Simulation summary

- Y₃TiGa₁₂ (P4/mmm, #123), Nᵢ⁰ center, supercell of 32 atoms: LDA density of states within about 0.4 eV of the Fermi level 0.415 states/eV per atom